DFT results

* bond scission of adsorbed COOH that gives CO2* and H* on iridium (100): rev-vdW-DF2 stretched O-H bond length in the TS geometry (bond breaking) 1.38 angstrom, absolute value of the transition-state imaginary frequency, frozen slab 1206 cm⁻¹, Q_ads^TS (Bader, net) -0.37 e, ZPE difference between transition state and initial state -0.21 eV
* HCOOH* → HCOO* + H* on Mo(110) already carrying 3.6 × 10¹⁴ PF3/cm², slab cell with a surface area of 1.12 nm²: rev-vdW-DF2 stretched O-H bond length in the TS geometry (bond breaking) 1.27 angstrom, absolute value of the transition-state imaginary frequency, frozen slab 1326 cm⁻¹, Q_ads^TS (Bader, net) -1.06 e, ZPE difference between transition state and initial state -0.20 eV
* the reaction H2O* → OH* + H* on Ru(0001) precovered with 2.9 PF3 per nm², 1.02 nm² cell: rev-vdW-DF2 stretched O-H bond length in the TS geometry (bond breaking) 1.45 angstrom, absolute value of the transition-state imaginary frequency, frozen slab 1149 cm⁻¹, Q_ads^TS (Bader, net) -0.32 e, ZPE difference between transition state and initial state -0.21 eV
* COOH* → CO2* + H* on Si-terminated ZrSi2(021) (c < a < b): rev-vdW-DF2 stretched O-H bond length in the TS geometry (bond breaking) 1.21 angstrom, absolute value of the transition-state imaginary frequency, frozen slab 1151 cm⁻¹, Q_ads^TS (Bader, net) -1.28 e, ZPE difference between transition state and initial state -0.20 eV